formula  symmetry  system  theory  remark  result  measured
Rb₂PbSe₂O₈  R3̄m, rhombohedral  -  revTPSS  -  volume 16.6 Å³ per atom  -
Hg₂MgO₃  Cmc2₁, orthorhombic  -  rMS-RPBEl  -  volume 16.1 Å³ per atom  -
GdCu₂  Imma, orthorhombic  +3% biaxial strain in the (001) plane  vdW-DF2  -  magnetic moment 2.37 μB per atom  -
ordered ZnSe₀.₅Te₀.₅  P4̄m2, tetragonal  -  GGA-PBEsol  -  lowest optical phonon at the zone centre (negative if imaginary) 56.87 cm⁻¹  -
SrZn₄Ge₃  P4/mmm, tetragonal  -  WC  -  calculated band gap 0.00 eV  -
KAgC₂N₂  R3̄m, rhombohedral  -  HSE06 hybrid DFT  -  calculated band gap 4.59 eV  -
scheelite strontium tungsten oxide  I4₁/a, tetragonal  -  GGA-PBEsol  -  electron effective mass 2.92 electron masses  -
Ir₅CoAl₄  P4/mmm, tetragonal  +1% biaxial strain in the (001) plane  DFT-LDA  -  magnetic moment 0.27 μB per atom  -
PbZrO₃ (lead(II) zirconate)  P4mm, tetragonal  on the lattice of PbSnO3  DFT-LDA  -  electron effective mass 0.30 electron masses  -
Sr₃Sc₄O₉  R3, rhombohedral  -  HSE06 hybrid DFT  doubtful  hole mass (harmonic mean over directions) 3.664 m_e  -
In₂GaTe₂S  P4mm, tetragonal  at 4 GPa  r²SCAN+D3(BJ)  -  reflectance at 589 nm 36.86 %; refractive index at 589 nm 2.899; extinction coefficient at 589 nm 1.779; refractive index at 193 nm 1.324; extinction coefficient at 193 nm 2.311  -
MnAg₅  Cmmm, orthorhombic  -  PBEsol+DMFT  -  largest lasting moment of a d shell in the paramagnet 3.878 μB; largest instantaneous moment of a d shell 3.936 μB  -
C₄H₈N₂O₂Se  P1̄, triclinic  -  r²SCAN+D3(BJ)-ATM  doubtful  hole mass (harmonic mean over directions) 3.765 m_e  -
Tl₂HCl  P4/mmm, tetragonal  -  PET-OMAD-S (machine-learned potential)  -  elastic constant C11 34.72 GPa; elastic constant C12 34.43 GPa; elastic constant C13 9.93 GPa; elastic constant C33 59.46 GPa; elastic constant C44 0.61 GPa  -
SiO₂ (silicon(IV) oxide)  P2₁2₁2₁, orthorhombic  -  r2SCAN meta-GGA  -  longest distance from Si to its first shell of neighbours 1.613 Å  -
LuAgMo₂O₈  P3̄m1, trigonal  -  mBEEF  -  calculated smallest direct gap 3.780 eV  LuAgMo2O8 (scheelite-type, I41/a): band gap = 3.08 eV